Simulation summary

| formula | symmetry | case | theory | remark | formation energy [eV] |
|---|---|---|---|---|---|
| ordered Mg0.4Cd0.6Te | Cm | neutral Mg vacancy (site 2 of 2), 30 atoms per supercell, pure elements as reference | r²SCAN | doubtful | 4.15 |
| RhPtAl2 | Cmmm | neutral Rh-on-Al antisite, 32 atoms per supercell, pure elements as reference | r²SCAN | - | 1.49 |
| BaSrPBr | R3m | neutral P vacancy, 28 atoms per supercell, pure elements as reference | PBEsol+D3 | doubtful: it includes the strain energy of another functional's geometry | 4.21 |
| ordered LaP0.8Sb0.2 | C2/m | neutral La vacancy (next to 5 P and 1 Sb), 30 atoms per supercell, pure elements as reference | GGA-PBEsol | - | 6.71 |
| ordered HfS1.75Se0.25 | - | neutral S vacancy (site 4 of 7) in a sheet, 36 atoms per supercell, pure elements as reference | r²SCAN | doubtful: it includes the strain energy of another functional's geometry | 4.06 |
| Rb5AuO2Po | P4/mmm | neutral Rb-on-Au antisite, 36 atoms per supercell, pure elements as reference | HSE | - | 1.79 |
| Mg2NbRh4In | P4/mmm | neutral In-on-Nb antisite, 32 atoms per supercell, pure elements as reference | r²SCAN | - | -0.17 |
| ordered In0.125Ga0.625Al0.25P | Pm | neutral Ga vacancy (site 3 of 5), 32 atoms per supercell, pure elements as reference | PET-MAD-S 1.6 (machine-learned potential) | - | 4.56 |
| HfRuPdGa | I-4m2 | neutral H interstitial, 32-atom cell, from the pure elements | r²SCAN | - | 0.40 |
| MgPdGa | P-6m2 | neutral Pd vacancy, 36 atoms per supercell, pure elements as reference | optB88-vdW | doubtful: it includes the strain energy of another functional's geometry | 1.89 |
| Hf7C3 | R-3m | neutral C vacancy (site 2 of 2), 30-atom simulation cell, Hf-rich chemical potentials | GGA-PBEsol | - | 0.45 |
| Sc4ZrO | P-1 | neutral He interstitial, 36-atom cell, from the pure elements | r2SCAN+SOC | doubtful: it includes the strain energy of another functional's geometry | 2.04 |